DFT results

* PbZnSSe (R3m, no. 160): r²SCAN (remark: doubtful: it includes the strain energy of another functional's geometry) ΔEf -0.6 eV/atom
* intermetallic MoWCo₆ (P6̄m2, no. 187): r²SCAN (remark: doubtful: it includes the strain energy of another functional's geometry) ΔEf 0.1 eV/atom